Computed values

## H3PO4-mediated Si–N bond cleavage in the SiF3-NHSiH3 cluster model of SiN_x in water, +1 explicit H2O, [etchant] = 1 M, associative route
ωB97M-V/C-PCM//B3LYP-D4 results
remark: this method missed its lab check; ωB97M-V's Si-N barriers are far below those from measured etch rates
Gibbs energy barrier at 25 °C (largest rise from the reactants or any minimum reached first): 45.1 kJ/mol
log10 of the Eyring rate per bond in s⁻¹ (25 °C, 1 mol/L of etchant): 4.9

## OH⁻-mediated Zr–O bond scission in the ZrO2 model cluster Zr(OH)F2-OZr(OH)3 in water, explicit solvation by 3 extra waters, 1 molar etchant, hydrolytic mechanism
PBE0-D3(BJ)/SMD//B3LYP-D4 results
remark: this method missed its lab check; the metal has fewer neighbors than in many solids, so may react far more easily than its film; the metal may hold too few waters; ωB97M-V's barriers on metals are below measured ones; forms with a further bridge, which can be much lower, were left out
Gibbs energy barrier at 25 °C (largest rise from the reactants or any minimum reached first): 52.7 kJ/mol
log10 of the Eyring rate per bond in s⁻¹ (25 °C, 1 mol/L of etchant): 3.6

## aqueous cleavage of the Si-O bond of Si(OH)-O at a corner of the cube Si8O12, whose other corners bear H (a cluster model of SiO2) by water (helped by H3PO4), 3 extra explicit H2O, [etchant] = 1 M, second alternative to the lowest path found, associative
r2SCAN-D4/SMD//B3LYP-D4 results
remark: this method missed its lab check
Gibbs energy barrier at 25 °C (largest rise from the reactants or any minimum reached first): 98.8 kJ/mol

## aqueous-phase HF2⁻ attack cleaving the Hf–N linkage of the HfF3-NH2 cluster representing an oxidized hafnium nitride surface, plus 3 explicit H2O, etchant conc. 1 M, route beginning with attachment of the incoming group to the metal
PBE0-D3(BJ)/SMD//B3LYP-D4 results
remark: this method missed its lab check; the metal has fewer neighbors than in many solids, so may react far more easily than its film; the metal may hold too few waters; ωB97M-V's barriers on metals are below measured ones
Gibbs energy barrier at 25 °C (largest rise from the reactants or any minimum reached first): 50.7 kJ/mol
log10 of the Eyring rate per bond in s⁻¹ (25 °C, 1 mol/L of etchant): 3.9